With harmonic transition-state theory on rev-vdW-DF2, we obtain for the surface reaction NH2NH_ads → NHNH_ads + H_ads on single-crystal Mo(111) (remark: this method missed its lab check on barriers) a 200 °C forward rate constant, log10(k/s⁻¹) of 6.5, a 300 °C forward rate constant, log10(k/s⁻¹) of 7.7, a 400 °C forward rate constant, log10(k/s⁻¹) of 8.5 and a log10 of the reverse rate constant in s⁻¹ at 300 °C, per site at unit coverages of 4.5.
Calculations on the [11-2]-oriented open step edge on the (111) face of CoSi2 (CaF2 type, unreconstructed, intact Si-Co-Si terrace layer, step height 1 layer, vicinal plane (375), terrace width 9.4 Å, 3rd lowest-energy edge (PBEsol, midpoint μ), min. CN = 4 at Co, ΔN_Si = −1 per period vs. bulk + terraces) with GGA-PBEsol (remark: the same calculation in r2SCAN+rVV10 missed its lab check) yield an E_step per period (μ halfway between the pure-element limits) of 2204 meV, a step energy per unit length at chemical potentials midway between the pure-element limits of 338.6 meV/Å, a step energy per repeat unit under Co-rich conditions (Δμ_Co = 0 relative to elemental Co) of 1766 meV and a step energy per repeat unit under Si-rich conditions (Δμ_Si = 0 relative to elemental Si) of 2641 meV.
Calculations on the gas-phase addition RuOF4 + NH3 → Ru(NH2)(OH)F4 with PW6B95-D3(BJ)//ωB97X-D3(BJ) (remark: not checked against measurements; spin-contaminated) yield a Δ‡H at 298 K (triplet PES, referenced to separated reactants) of 91.9 kJ/mol.
Calculations on a two-atom system of uncharged V and Pt in free space (b = 0 trajectory on the lowest electronic state found, as a function of relative translational energy) with scalar-relativistic MP2 (remark: not checked against measurements) yield a minimum interatomic separation R_min in a collision at 300 eV of 0.854 angstrom, a minimum interatomic separation R_min in a collision at 1000 eV of 0.639 angstrom and a minimum interatomic separation R_min in a collision at 3000 eV of 0.4587 angstrom.
Calculations on the gas-phase reaction ZnF2 + H2O → ZnF(OH) + HF with transition-state theory on r2SCAN-D4//PBE0-D3(BJ) (remark: not checked against measurements; the saddle lies below the separated products; the reactants first form a complex; the barrier from the reactants' complex may be much higher) yield a log10 of the pseudo-first-order rate constant in s⁻¹ at 100 Pa of co-reactant and 200 °C of 4.8, a log10 of the pseudo-first-order rate constant in s⁻¹ at 100 Pa of co-reactant and 300 °C of 5.2 and a log10 of the pseudo-first-order rate constant in s⁻¹ at 100 Pa of co-reactant and 400 °C of 5.4.
Calculations on gaseous SnH3(SiMe3) (name: trihydrido(trimethylsilyl)tin) with r2SCAN-D4//ωB97X-D3(BJ) (remark: not checked against measurements; the ion is at best metastable) yield an adiabatic electron affinity E_ea of -0.22 eV and a vertical detachment energy of the anion of 0.92 eV.
With r2SCAN+rVV10, we obtain for the reaction Si3H8(g) + H* → SiH3* + Si2H6(g) (exchange with a surface group; the molecule's Si atom gives one of its own H atoms to the leaving group, and takes the surface's) at a surface Si atom on hydrogen-terminated Si(110) surface (1.25 nm² slab cell) a new Si-Si bond length in the product of 2.35 angstrom and a Si-H bond length of the newly formed bond in the product of 1.48 angstrom.
Calculations on substitutional Ag on the Si site 3.5 Å below the Ni-terminated δ-Ni2Si(100) surface (crystal axes b, a, c in order of increasing length) with r2SCAN+rVV10 on rescaled rev-vdW-DF2 geometries (remark: the same calculation in rev-vdW-DF2 missed its lab check on pure metals; the clean slab may be magnetic) yield an Ag-for-Si substitution energy vs. solid silver and silicon of 3.07 eV.
With rev-vdW-DF2//r2SCAN+rVV10, we obtain for the removal of one surface atom as CuCl2(g) on initially bare Cu(100), after adsorbing 7.9 Cl per nm² (1.01 nm² cell) (remark: not checked against measurements; an upper bound) a removal energy at the easiest site found, with any ligands taken from the surface of 3.89 eV.
With HSE06 ΔSCF on r2SCAN geometries, we obtain for a Zn atom (with a share of the trapped electrons; neighbours O at 2.06, 2.10 and 2.24 Å; nearest metal Zn at 2.57 Å; 1.67 Å from the defect) at an O vacancy (charge 0; the missing O was bonded to 1 In and 2 Zn; nearest metals Zn at 1.7 Å, Zn at 1.7 Å, In at 2.5 Å, Ga at 3.6 Å and Zn at 3.6 Å) in a-InGaZnO4 (cooling rate 270 K/ps) (remark: not checked against measurements; a learned potential made the glass) a Zn 2p BE shift vs. mean Zn BE of the defect-free film of -0.07 eV.
With ωB97M-V//ωB97X-D3(BJ), we obtain for the reaction TiBr⁻(g) → Ti(g) + Br⁻(g) (remark: not checked against measurements; a ground state's spin is unsure) a 0 K dissociation energy of 1.61 eV.
Calculations on the surface reaction CH2OH_ads → CHOH_ads + H_ads on single-crystal Rh(111) with harmonic transition-state theory on r2SCAN+rVV10//rev-vdW-DF2 (remark: the same calculation in rev-vdW-DF2 missed its lab check on barriers; the slab's lower magnetic state isn't used) yield a 200 °C forward rate constant, log10(k/s⁻¹) of 10.7, a 300 °C forward rate constant, log10(k/s⁻¹) of 11.1, a 400 °C forward rate constant, log10(k/s⁻¹) of 11.4 and a log10 of the reverse rate constant in s⁻¹ at 300 °C, per site at unit coverages of 7.5.
Calculations on a C atom (in C2H3O; bonded to O and C, and to O of the surface) of reacted acetic acid (split into C2H3O (on Ir and O) and OH (on Ir)) on (2×2)-O_fcc/Ir(111) at θ_O = 0.25 (adsorbate coverage of 0.98 per nm²) with r2SCAN on r2SCAN+rVV10 geometries (remark: other products may be lower) yield a ground-state partial charge on C from Bader analysis of 1.60 e, a C Bader charge (core-hole state, incl. hole charge) of 0.41 e and an adsorbate's uptake of Bader electrons in response to core ionisation (overstates the charge transfer) of 1.31.
Calculations on titanium-doped ZrO2 in the polar Pca2_1 phase, Ti on 12.5% of cation sites ((111)-oriented film at +2% biaxial strain, single Zr28Ti4O64 special quasirandom structure) with r2SCAN+rVV10 (remark: not checked against measurements; the polar phase is strongly distorted) yield a calculated band gap (counting any defect levels) of 3.50 eV.
With scalar-relativistic MP2, we obtain for a two-atom system of uncharged Nb and Ba in free space (lowest-energy state found, with respect to the isolated atoms) (remark: not checked against measurements; less sure, as one determinant describes the pair poorly) a pair potential V(r) at r = 0.8 Å of 648.3 eV, a pair potential V(r) at r = 2.4 Å of -0.198 eV and a pair potential V(r) at r = 2.6 Å of -0.707 eV.
With optB88-vdW//rev-vdW-DF2, we obtain for the reaction Al(acac)(CH3)* → Al(CH3)* + acac* on Co(0001) (acac: acetylacetonate) (remark: this method puts whole depositions too far uphill) a ΔE of reaction with adsorbates at infinite separation of 0.89 eV.
With r2SCAN+rVV10, we obtain for the reaction GeH4(g) → GeH3* + H* (dissociative adsorption; GeH3 goes to the Ge atom and H to the Si atom) at neighbouring atoms of two dimers in one row (bare Si and bare Ge) on clean Si(001) 2×1 (2.36 nm² slab cell) (remark: a state with two lone dangling bonds may have a lower, spin-polarized form) a zero-point energy correction to the reaction energy from the separated reactants to the product of 0.05 eV.
Calculations on the reaction SiHN(C(CH3)(NCH3))(CH3)* → Me-amd* + SiH* on ScSi(010) (Me-amd: N,N'-dimethylacetamidinate) with non-spin-polarized r2SCAN+rVV10//rev-vdW-DF2 (remark: the same calculation in rev-vdW-DF2 missed its lab check; these minima needn't be the lowest) yield an E_a,fwd (from the adjacent pre-TS minimum) of 0.049 eV and a reverse barrier from the local minimum just after the transition state of 0.326 eV.
With r2SCAN on r2SCAN+rVV10 geometries, we obtain for the reaction Si-N + NH3 → Si-NH2 + H-N of one molecule with one Si-N bond in amorphous Si4O5N2 (at one 1.81 Å bond picked for a low transition state, with the attacked Si bonded to 2 O and 2 N, and the leaving N to 3 Si at angles of 86° and 150° to the bond) (remark: not checked against measurements; a learned potential made the glass; other bonds change too) an energy of the pre-reaction complex relative to the gas-phase molecule and the bare glass of -0.72 eV.
Calculations on the reaction CH3CHCH* → CH3CCH* + H* on Hf/N-terminated HfN(100) with optB88-vdW//rev-vdW-DF2 (remark: the same calculation in rev-vdW-DF2 missed its lab check; the program warned about an electronic state) yield an energy barrier for the surface reaction from the adsorbed initial state of 1.00 eV.
With r2SCAN-D4//ωB97X-D3(BJ), we obtain for the reaction NbCl5(PH3)(g) → NbCl5(g) + PH3(g) (remark: not checked against measurements) a bond cleavage energy at 0 K of 0.52 eV.
With optB88-vdW//rev-vdW-DF2, we obtain for (CH3)3CN* → CH3C(CH2)(CH3)N* + H* on the Mo/N-terminated β-Mo2N(001) surface (remark: not checked against measurements) a ΔE of reaction with adsorbates at infinite separation of 0.02 eV.
With rev-vdW-DF2, we obtain for AlH2(acac) adsorbed on Al/Ir-terminated IrAl(110) (acac: acetylacetonate) (remark: this method missed its lab check; a bond is so stretched that an adsorbate may be little more than its pieces) an adsorption energy ΔE_ads (exothermic negative) of -3.68 eV and a formation energy referenced to solid Al and gas-phase CH4, H2O and H2 of 0.55 eV.
Calculations on a two-atom system of uncharged Na and W in free space (b = 0 trajectory on the lowest electronic state found, as a function of relative translational energy) with scalar-relativistic LDA (remark: not checked against measurements; lacks spin-orbit coupling, which matters here) yield a minimum interatomic separation R_min in a collision at 1 eV of 1.993 angstrom, a minimum interatomic separation R_min in a collision at 3 eV of 1.822 angstrom, a minimum interatomic separation R_min in a collision at 10 eV of 1.539 angstrom, a minimum interatomic separation R_min in a collision at 30 eV of 1.267 angstrom and a minimum interatomic separation R_min in a collision at 100 eV of 0.980 angstrom.
With HSE06//r2SCAN+rVV10, we obtain for one silicon atom adsorbed on the bare (0001) face of β-phase Si3N4 (remark: the same calculation in r2SCAN+rVV10 missed its lab check on barriers; the adatom is metastable, as it's lower once it enters or rearranges the surface; it may sink or react before it hops; the surface is metastable, as it has a lower form) a lowest hopping diffusion barrier of 1.340 eV.
With PBE0-D3(BJ)/SMD//B3LYP-D4 with no outer waters, we obtain for [Ga(H2O)6]³⁺(aq) + C3H4N2(aq) ⇌ [Ga(C3H4N2)(H2O)5]³⁺(aq) + H2O (ligand, in any protonation state: imidazole) (remark: the same calculation in ωB97M-V/SMD missed its lab check; the method's mean absolute error on like measurements is 8.8 log units) a log10 K_assoc at T = 25 °C of 6.8.
With HSE06 ΔSCF on r2SCAN+rVV10 geometries, we obtain for a surface O atom (bonded to Si, and to Hf of the adsorbate; 0.3 Å below the adsorbate-free surface's top heavy atom) beside the adsorbed product of the step O-HfBr3* + H2S → O-HfBr2(SH)* + HBr (earlier: HfBr4 binds at O-H and loses Br as HBr) on α-cristobalite SiO2(101) with 4.9 Q³ silanols/nm² (adsorbate coverage of 0.61 per nm²) (remark: its lab check passed, but had no case like this; the product may have lower forms) an O 1s core-electron binding energy (CEBE) from the adsorbate-free substrate's vacuum level on a scale anchored to one measured line of 537.12 eV and an O 1s chemical shift referenced to the substrate's own O 1s line of -0.83 eV.
With rev-vdW-DF2, we obtain for ZrCp(NMe2)3 adsorbed on bare W(110) (molecular adsorption, coverage 0.88 nm⁻²) (remark: the same calculation in r2SCAN+rVV10 missed its lab check) an adsorbate binding energy E_b (more negative = stronger binding) of -3.33 eV.
Calculations on Zr on Hf's site next to a vacancy of O in monoclinic HfO2 in P21/c (on the O site with 3 Hf neighbours at a mean 2.08 Å, net spin 1 μB at charge +1 and 0 μB at charge 0, in a metastable form at charge 0) with DD-r2SCAN (remark: such values missed their lab check) yield a lattice relaxation energy in charge state +1, starting from the relaxed structure of charge state 0 of 1.06 eV, a HR factor, q = +1, starting at the q = 0 geometry of 33, an effective vibrational quantum ħΩ at charge +1 along the generalized coordinate Q between charge states +1 and 0 of 26 meV, a lattice relaxation energy in charge state 0, starting from the relaxed structure of charge state +1 of 0.99 eV, a HR factor, q = 0, starting at the q = +1 geometry of 31 and an effective vibrational quantum ħΩ at charge 0 along the generalized coordinate Q between charge states +1 and 0 of 25 meV.
Calculations on a single Cu adatom on a free monolayer of MoS2, with one top S in 16 missing (unreacted with the surface) with r2SCAN+rVV10 (remark: this method missed its lab check) yield a −E_ads, relative to the free atom (positive for stable adsorption) of 3.31 eV.
With r2SCAN+rVV10, we obtain for an unsupported (001) nanosheet comprising 8 cationic layers of orthorhombic Pca21-ZrO2 (polar c axis, F⁻ adsorption on the positive face and F-for-O substitution on the negative face, 1 of each per 27 Å² surface cell) (remark: not checked against measurements) a cation layer 1–2 spacing (numbering from the +P face) of 2.408 angstrom, a cation layer 2–3 spacing (numbering from the +P face) of 2.521 angstrom, a cation layer 3–4 spacing (numbering from the +P face) of 2.529 angstrom, a cation layer 4–5 spacing (numbering from the +P face) of 2.538 angstrom, a cation layer 5–6 spacing (numbering from the +P face) of 2.536 angstrom and a cation layer 6–7 spacing (numbering from the +P face) of 2.556 angstrom.
With LC-ωPBE-D3(BJ)/SMD//B3LYP-D4, we obtain for the aqueous reaction with reactants H2O2 and Ge(OH)(GeH3)2(SiH3) and products H2O and Ge(OH)(GeH3)(SiH3)(OGeH3) (in pure water, 1 M undissociated molecules, continuum solvation only) (remark: checked against only a few measurements) a reaction Gibbs energy Δ_rG at 25 °C of -359.7 kJ/mol.